Simulation summary

Calculations on wurtzite ZnO with Mg on 16.7% of the cation sites ((0001) film at +1% biaxial strain, one quasi-random Zn40Mg8O48 cell, single domain) with PBEsol (remark: the same calculation in r2SCAN+rVV10 missed its lab check) yield a piezoelectric constant d33,f of a clamped film (along its normal) of 7.94 pm/V.

Calculations on an O atom (in a molecule with no bond to the surface; bonded to H and C; donating an H bond to O) of intact adsorbed hexafluoroacetylacetone (enol) on amorphous SiO2 bearing 4.1 silicon-bound CH3 groups per square nanometer (coverage 0.69 per nm²) with HSE06 ΔSCF on r2SCAN+rVV10 geometries (remark: its lab check passed, but had no case like this; one small patch, and a learned potential made the glass; at best metastable, as a reacted form is lower) yield a core-level O 1s binding energy (from the vacuum level of the adsorbate-free surface, calibrated to one measured line) of 539.10 eV and a core-level O 1s binding-energy shift (relative to the substrate's own line) of 1.83 eV.

Calculations on an isolated neutral O–F atom pair (lowest electronic state found, the interaction energy over the bare nuclei's repulsion) with scalar-relativistic r2SCAN (remark: not checked against measurements) yield a screening function (0.3 Å apart) of 0.223, a screening function (0.35 Å apart) of 0.180, a screening function (0.4 Å apart) of 0.144, a screening function (0.45 Å apart) of 0.115, a screening function (0.5 Å apart) of 0.0901 and a screening function (0.6 Å apart) of 0.0547.

With ωB97M(2)//PBE0-D3(BJ), we obtain for the gas-phase reaction SiH3(NEt2) → SiH4 + EtN=CHMe (remark: not checked against measurements) a reaction enthalpy at 298 K of 111.8 kJ/mol.

Calculations on the product adduct in the gas-phase ligand-exchange reaction of RuCl4 with AlH3 to give RuHCl3 and AlH2Cl (singlet) with PBE0-D3(BJ)//ωB97X-D3(BJ) (remark: not checked against measurements; a ground state's spin is unsure) yield an enthalpy at 298 K relative to the separated reactants of -310.5 kJ/mol.

With PBE0-D3(BJ)//ωB97X-D3(BJ), we obtain for the ligand redistribution MoF6(g) + Al(CH3)2Cl(g) → MoClF5(g) + Al(CH3)2F(g) (remark: not checked against measurements) a transition-state enthalpy at 298 K (relative to the separated reactants, singlet path, step 2 of 2) of 13.1 kJ/mol.

With HSE06 on r2SCAN geometries, we obtain for a 3C-SiC crystal (F-43m) with 1.8×10²¹ phosphorus atoms per cubic centimeter incorporated on 3.7% of its carbon sites (periodic array of neutral dopants, at the undoped r2SCAN lattice, no spin-orbit coupling) (remark: not checked against measurements) a shift of the valence band edge on doping (aligned at the host's cores) of 0.010 eV, a spectral weight kept by the valence band edge of 95 %, a share of the valence band edge on P of 7.1 %, a shift of the conduction band edge on doping (aligned at the host's cores) of -0.196 eV, a spectral weight kept by the conduction band edge of 99 % and a share of the conduction band edge on P of 3.7 %.

With HSE06 ΔSCF on r2SCAN+rVV10 geometries, we obtain for a C atom (in C5HF6O2, which has no bond to the surface; bonded to H and 2 C) of reacted hexafluoroacetylacetone (enol) (split into C5HF6O2 (with no bond to the surface) and H (on N)) on amorphous Si2N2O with 1.7 NH2, 3.4 OH and 3.4 NH per nm² (coverage 0.85 per nm²) (remark: not checked against measurements; one small patch, and a learned potential made the glass; the surface is metastable, as it has a lower form; other products may be lower) a core-level C 1s binding-energy shift (relative to C bonded to H and 2 C in gaseous Hhfac) of -2.85 eV.

Calculations on interstitial Mn in diamond cubic Si in Fd-3m (charge +1, spin 2, about C3v symmetry, nucleus: Si with 4 Si at 2.35 to 2.43 Å and 1 Mn at 2.78 Å, 2.78 Å from the atom with the most spin, mean of 3 alike) with HSE06 (remark: the isotropic part lacks core polarization) yield a principal ²⁹Si hyperfine value (smallest in size) of -1.80 MHz, a principal ²⁹Si hyperfine value (middle in size) of -2.58 MHz and a principal ²⁹Si hyperfine value (largest in size) of -3.63 MHz.

Calculations on the reaction N-H* + MoO2Cl2 → N-MoO2Cl* + HCl at a full inhibitor layer of 2,2,6,6-tetramethyl-3,5-heptanedione (enol) (bound by Hthd + NH2* → C11H19O2* + NH3; 1.7 per nm²) on amorphous Si3N4 with 4.3 NH2 and 4.3 NH per nm² (1.16 nm² cell) with rev-vdW-DF2//r2SCAN+rVV10 (remark: not checked against measurements; from a constrained structure, not a true saddle; its edge-sharing tetrahedra may be unusually reactive; one patch of a glass that a learned potential made; the slab has a lower form) yield a transition-state energy (relative to the separated reactants) of 1.38 eV and an activation barrier (from the adsorbed state) of 1.73 eV.

With ωB97M-V/SMD//B3LYP-D4, we obtain for the first transition state in the aqueous cleavage of the Si-O bond of Si(NHSiH3)(OSiH3)(OH)-OSiH3 (a cluster model of silicon oxynitride) by HF2⁻ (3 further explicit waters, etchant at 1 mol/L, associative path; at this point: Si-F forms) a Si-O Wiberg bond order (bond to the leaving group) of 0.64, an intrinsic atomic orbital charge on the central Si of 1.86 e, an intrinsic atomic orbital charge on the leaving O of -1.02 e and a Si-F Wiberg bond order (forming bond) of 0.18.

With r2SCAN, we obtain for a P-for-Ga substitution (P_Ga) in monoclinic Ga2O3 (charge +2, at a 4-fold site of Ga, Cs symmetry, local vibrational mode: the 2nd highest of 4) a share of the mode's kinetic energy (on the defect's P) of 0.44, a share of the mode's kinetic energy (on an O 1.56 Å from the defect's P) of 0.28 and a share of the mode's kinetic energy (on an O 1.57 Å from the defect's P) of 0.25.